Calculated properties

SrCuO2 (Cmcm), Sr vacancy migration, ion charge: 2, path: the easiest that leads in all three directions
functional: r2SCAN on a learned potential's paths
migration energy for three-dimensional diffusion: 3.47 eV